Computed values

Mo₃SnTe₈ (P6̄m2, No. 187) by PET-OMAD-S (machine-learned potential) (remark: doubtful: it includes the strain energy of another functional's geometry) => formation energy -0.15 eV per atom
N₂SiZn (R3̄m, No. 166) by PBE+D3(BJ) => formation energy -0.73 eV per atom